Computed values

Task: estimate the B1WC result for SnPb2Mg2Se2Te3 (Imm2) (remark: doubtful: it includes the strain energy of another functional's geometry).
Answer: energy of mixing from Pb3Mg2Se2Te3 and Sn3Mg2Se2Te3 in the Immm structure 0.855 meV/atom